{"formula": "SrSbBiO6", "sg": "P312", "case": "-1.5% uniaxial strain along [11-20]", "xc": "HSE06", "computed lowest direct bandgap [eV]": 3.501}
{"formula": "CdMg2S3", "sg": "Cc", "xc": "r2SCAN+D3(BJ)", "computed lowest direct bandgap [eV]": 3.156}
{"formula": "AgCl4Ga", "sg": "I-4", "xc": "PBEsol", "second-order elastic constant C33 [GPa]": 11.71, "second-order elastic constant C44 [GPa]": 4.83, "ν_VRH": 0.285, "polycrystalline longitudinal elastic wave velocity v_l [km/s]": 1.784, "shear sound speed (polycrystalline) [km/s]": 0.978, "Θ_D (elastic) [K]": 106.6}
{"formula": "D022-GaMn3", "xc": "r2SCAN+rVV10", "magnetic moment per atom [μB per atom]": 0.5, "measured": "saturation moment per atom = 0.26 μB (D022)"}
{"formula": "CsTe4TlY2", "sg": "P-6m2", "xc": "LDA", "second-order elastic constant C13 [GPa]": 26.12, "second-order elastic constant C33 [GPa]": 69.09, "second-order elastic constant C44 [GPa]": 25.69, "ν_VRH": 0.265, "polycrystalline longitudinal elastic wave velocity v_l [km/s]": 3.229, "shear sound speed (polycrystalline) [km/s]": 1.827}
{"formula": "CGe2Sn3", "sg": "I-4m2", "xc": "LDA", "wavenumber of the lowest-lying optical phonon at the Brillouin zone centre (negative if imaginary) [cm⁻¹]": 52.04}
{"formula": "O2SrTeZr", "sg": "P4mm", "xc": "WC", "electron effective mass [m₀]": 0.39}
{"formula": "NiSn2", "sg": "I4/mcm", "xc": "r2SCAN", "ρλ along the c-axis [10⁻¹⁶ Ω m²]": 12.46}
{"formula": "AlGa7N8", "sg": "P3m1", "xc": "PET-OMat-S (machine-learned potential)", "lattice thermal conductivity at 300 K, averaged over x, y and z [W m⁻¹ K⁻¹]": 126.7, "300 K lattice thermal conductivity (LTC) transverse to the c axis [W m⁻¹ K⁻¹]": 148.4, "c-axis lattice thermal conductivity at 300 K [W m⁻¹ K⁻¹]": 83.35, "Tr(κ_L)/3 at 300 K with zero isotopic mass variance [W m⁻¹ K⁻¹]": 146.7}
{"formula": "Rh4TaV3", "sg": "I4/mmm", "xc": "r2SCAN", "atomic volume [Å³/atom]": 14}
{"formula": "NbS2Te2W", "sg": "P-6m2", "xc": "HLE17", "D(E) averaged from about 0.2 eV below to about 0.2 eV above E_F [states/eV per atom]": 0.888}
{"formula": "BaFNSr", "sg": "R3m", "xc": "PBEsol", "ΔH_f [eV per atom]": -1.9}
{"formula": "AlInSe2Te", "sg": "Cm", "case": "(001) in-plane biaxial strain of -1.6%", "xc": "HSE06+D3(BJ)", "D(E) averaged from about 0.2 eV below to about 0.2 eV above E_F [states/eV per atom]": 0.057, "E_strain [meV/atom]": 5.232, "average in-plane normal stress (+ tensile, − compressive) [GPa]": -2.219}
{"formula": "MgGe2Zn2O5", "sg": "R3m", "xc": "r2SCAN", "remark": "without LO-TO splitting", "maximum zone-center phonon frequency (no LO-TO splitting) [cm⁻¹]": 637}
{"formula": "MgPb4S3SeTe", "sg": "Cm", "xc": "PBEsol", "atomic volume [Å³/atom]": 26}
{"formula": "C4HfSn2Ti", "sg": "P3m1", "xc": "MS0", "computed band gap [eV]": 1.3}
{"formula": "magnetite (Fe3O4)", "sg": "Fd-3m", "case": "under uniaxial strain of -3% in the [001] direction", "xc": "PBEsol", "remark": "doubtful", "E_strain [meV/atom]": 1.583, "uniaxial normal stress (compression negative) [GPa]": -2.086}
{"formula": "Cu3AsTe4", "sg": "I-42m", "case": "+1% uniaxial strain along [100]", "xc": "PBEsol", "computed band gap [eV]": 0.0}
{"formula": "HfZrZnIn", "sg": "I4/mmm", "case": "at 5 GPa", "xc": "r2SCAN", "remark": "without LO-TO splitting", "maximum zone-center phonon frequency (no LO-TO splitting) [cm⁻¹]": 220}
{"formula": "AuSr2", "sg": "Fm-3m", "xc": "N12", "D(E) averaged from about 0.2 eV below to about 0.2 eV above E_F [states/eV per atom]": 0.913, "mean Fermi velocity ⟨v_F⟩ [10⁵ m/s]": 4.049, "G_VRH [GPa]": 5.25, "E_VRH [GPa]": 14.66, "second-order elastic constant C11 [GPa]": 47.87, "second-order elastic constant C12 [GPa]": 11.27}
{"formula": "AgSiZn5", "sg": "P4/mmm", "xc": "r2SCAN", "phonon-limited in-plane resistivity ρ_ab at 300 K [micro-ohm cm]": 10.55, "phonon-limited resistivity along the c axis at 300 K [micro-ohm cm]": 13.04, "electron-phonon coupling strength λ": 0.440, "electronic mean free path at T = 300 K [nm]": 11.52}
{"formula": "Ag3Mg2Sc2", "sg": "R-3m", "xc": "PBEsol", "D(E) averaged from about 0.2 eV below to about 0.2 eV above E_F [states/eV per atom]": 0.555, "G_VRH [GPa]": 25.30, "E_VRH [GPa]": 67.26, "second-order elastic constant C11 [GPa]": 116.3, "second-order elastic constant C12 [GPa]": 69.90, "second-order elastic constant C13 [GPa]": 32.26}
{"formula": "LaZnGa2", "sg": "P4/mmm", "xc": "HSE06", "wavenumber of the lowest-lying optical phonon at the Brillouin zone centre (negative if imaginary) [cm⁻¹]": 22.09}
{"formula": "Cl5Cs2ISn", "sg": "I4mm", "xc": "PBEsol", "directional harmonic mean hole mass ⟨1/m_h*⟩⁻¹ [m₀]": 1.020, "G_VRH [GPa]": 5.89, "E_VRH [GPa]": 14.92, "second-order elastic constant C11 [GPa]": 19.24, "second-order elastic constant C12 [GPa]": 5.65}